Calculated properties

1. cubic SrTiO<sub>3</sub>, uniaxial [001] strain of -1.5%, laterally clamped: AM05 frequency of the lowest Γ-point optical mode (negative values denote imaginary frequencies) -91.85 cm⁻¹